| Formula | Symmetry | System | Functional | Calculated energy gap [eV] | measured |
|---|---|---|---|---|---|
| NbNiTe2 | #53 | - | r2SCAN+rVV10 | 0.00 | - |
| Sr5Pb3 | #140 | - | HSE06 hybrid DFT | 0.00 | - |
| RbPaS3 | I4/mcm | - | HSE06 hybrid DFT | 2.11 | - |
| rubidium lithium molybdate | #173 | - | r2SCAN meta-GGA | 4.96 | - |
| BaSbCl | #62 | - | HSEsol | 0.31 | - |
| Li8Sb2O9 | #2 | - | HSE06 hybrid DFT | 4.88 | - |
| tetragonal TlS | I4/mcm | start: r²SCAN | GW (G0W0@r2SCAN) | 1.35 | band gap 0.9 eV |
| CoMnO4 | #15 | - | r2SCAN+U | 1.61 | - |
| cubic CsSnBr3 | Pm-3m | - | HSE06 hybrid DFT | 0.68 | - |
| cadmium hafnate | #161 | - | HSE06 hybrid DFT | 4.05 | - |
| CuVN2 | #122 | - | r2SCAN+rVV10 | 0.00 | - |
| KCrO2F3 | Pmm2 | - | GW (G0W0@HSE06) | 4.82 | - |
| bismuth selenide | #164 | - | HSE06+D3 | 0.77 | Bi2Se3 (tetradymite type, R-3m): band gap 0.28 eV |
| Cu2ZnSiSe4 | I-4 | - | HSE06 hybrid DFT | 1.97 | Cu2ZnSiSe4 (wurtz-stannite, Pmn21): band gap 2.2 eV (300 K, indirect) |
| ZnMoCl4 | #8 | - | r2SCAN+U+rVV10 | 3.47 | - |
| Pa3NbSb5 | P63/mcm | - | r2SCAN+rVV10 | 0.00 | - |
| BaAuGa | #194 | - | r2SCAN meta-GGA | 0.00 | - |
| LiAlS2 | P41212 | - | HSE06 hybrid DFT | 4.84 | - |
| Cs2KAg3P2 | #166 | - | HSE06 hybrid DFT | 2.07 | - |
| WO3 | P21/c | - | GW (G0W0@r2SCAN) | 3.29 | WO3 (phase not stated): band gap 2.7 eV (indirect, approximate) |
| Cu3VTe2Se2 | #35 | - | HSE06 hybrid DFT | 1.25 | - |
| BaCuScTe3 | #63 | - | GGA-PBE | 0.24 | - |
| CsMoCl3 | #187 | - | r2SCAN+rVV10 | 0.81 | - |
| LuRh3B | #221 | - | r2SCAN meta-GGA | 0.00 | - |